Simulation summary

Crystal & System & Method & Remark & Quadrupole coupling C_Q of ⁶⁷Zn [MHz] \\
\hline
amorphous InGaZnO$_4$ cooled from the melt at 3 K/ps & Zn atom (bonded to 5 O; to 4 O without the defect; 3.60 Å from the defect) at an O vacancy (charge +2; the missing O was bonded to 1 In, 1 Ga and 2 Zn; nearest metals Zn at 2.1 Å, Zn at 2.2 Å, Ga at 2.2 Å, In at 2.3 Å and Ga at 2.9 Å) & LAK on r2SCAN geometries & such values missed their lab check; a learned potential made the glass & -23.1 \\